Computed values

When the reaction Ru(cymene)(tmm)* → Ru(CH2C(CH)CH2)(cymene)* + H* on Ru(0001) precovered with 10.1 H per nm² (1.59 nm² cell, cymene: p-cymene, tmm: trimethylenemethane) is calculated with optB88-vdW//rev-vdW-DF2 (remark: the same calculation in rev-vdW-DF2 missed its lab check on clean surfaces' barriers; the search may have missed a lower arrangement of the layer; the clean surface's value is doubtful), the energy of the transition state less that on the clean surface, both relative to the gas is 0.17 eV.
We ran rev-vdW-DF2 on the reaction MoH2Cp2* → MoHCp2* + H* on Mo(110) precovered with 1.7 (Cp) per nm² (surface cell area 1.75 nm²) (remark: this method missed its lab check on clean surfaces' barriers; the clean surface's value is doubtful) and found that its energy of the transition state less that on the clean surface, both relative to the gas is 0.43 eV.
We ran r2SCAN+rVV10//rev-vdW-DF2 on the reaction Ir(EtCp)(cod)* → Ir(cyclo[C(CHCH3)CHCHCHCH])(cod)* + H* on Ir(111) precovered with 1.2 (EtCp) per nm² (1.61 nm² cell, cod: 1,5-cyclooctadiene) (remark: the same calculation in rev-vdW-DF2 missed its lab check on clean surfaces' barriers; the barrier may be too high, as the path starts above the reactants' lowest state; it binds differently on the clean surface) and found that its energy of the transition state less that on the clean surface, both relative to the gas is 0.44 eV.
We ran rev-vdW-DF2 on the surface reaction N2H4* → NH2NH* + H* over Rh(111) in the presence of 1.9 adsorbed acac groups per nm² (1.57 nm² cell, acac: acetylacetonate) (remark: this method missed its lab check on clean surfaces' barriers; the barrier may be too high, as the path starts above the reactants' lowest state; the clean surface's cell may differ in width) and found that its energy of the transition state less that on the clean surface, both relative to the gas is -0.04 eV.
We ran r2SCAN+rVV10//rev-vdW-DF2 on the reaction Ni(acac)2* → Ni(CH3C(O)CC(CH3)O)(acac)* + H* on Al/Ni-terminated NiAl(110) precovered with 1.8 acac per nm² (1.64 nm² cell, acac: acetylacetonate) (remark: the same calculation in rev-vdW-DF2 missed its lab check on clean surfaces' barriers; it binds differently on the clean surface) and found that its energy of the transition state less that on the clean surface, both relative to the gas is -0.68 eV.
When the reaction Al(C2H5)3* → Al(C2H5)2* + C2H5* on Al-terminated θ-CuAl2(001) precovered with 1.1 dmap per nm² (1.83 nm² cell, dmap: 1-dimethylamino-2-propoxide) is calculated with r2SCAN+rVV10//rev-vdW-DF2 (remark: the same calculation in rev-vdW-DF2 missed its lab check on clean surfaces' barriers; the saddle has no imaginary mode on a rigid slab; the saddle is mainly another motion than the bond's breaking; the clean surface's cell may differ in width), the energy of the transition state less that on the clean surface, both relative to the gas is 0.15 eV.